DFT results

- AgF3Rb (I4/mcm, tetragonal): r2SCAN density of states at the Fermi level 0.22 per eV per atom
- Al5Ba2SnSr3 (P-6m2, hexagonal): r2SCAN real part of the relative permittivity at 633 nm 0.52, ε″(633 nm) 22
- CoI10Y6 (P-1, triclinic): r²SCAN+rVV10 valence band effective density of states Nv at 300 K 9.6e+19 cm⁻³, energy offset ΔE to the next same-spin valence band 0.06 eV, magnitude of the VBM offset between spin channels 0.21 eV
- Fr2EuAgBr6 (Fm-3m): r²SCAN+rVV10 interband ε2 at 3 eV 0.08, interband ε2 at 5 eV 1.4
- LaMo2O9Sb (C2/c, monoclinic): r²SCAN shifted to the HSE06 gap lowest photon energy with direct absorption coefficient α_dir ≥ 1 μm⁻¹ 4.43 eV, calculated absorption onset relative to the band gap 0.11 eV, lowest photon energy with direct absorption coefficient α_dir ≥ 10 μm⁻¹ 4.64 eV, α at 589 nm (direct transitions only) 0.00 per μm, photovoltaic efficiency limit of a 0.5 μm film from direct optical transitions 0.0 %
- Au2CuLa2 (C2/m, monoclinic): r2SCAN mean atomic volume 24.7 Å³/atom
- Br6GeKNp (P-31c, trigonal): r²SCAN+U DOS-weighted average of E − E_VBM over occupied Ge 4s states -6.43 eV, Ge 4p electron count per atom (filled states) 1.6, Br 4p electron count per atom (filled states) 5.4, DOS-weighted average of E − E_VBM over occupied Br 4p states -2.46 eV
- Ca2CmNbO6 (Pc, monoclinic): r2SCAN conduction-band density-of-states effective mass 2.7 m₀, effective conduction band density of states (300 K) 1.1e+20 cm⁻³, energy of the next same-spin conduction band above the lowest conduction band 0.00 eV, hole mass 24 m₀, hole density-of-states effective mass 14 m₀, valence band effective density of states Nv at 300 K 1.3e+21 cm⁻³